double perovskite Sr2InTaO6 / HSE06 / complexity factor of the electrons in HSE06 1.3 / electron mass in HSE06, in the lightest direction 0.72 mₑ / electron mass in HSE06, in the heaviest direction 0.91 mₑ / least vertical distance from the electrons' band to the next, near its edge, in HSE06 0.04 eV / assured complexity factor of the electrons in HSE06 0.9 / assured density-of-states mass of the electrons in HSE06 0.75 mₑ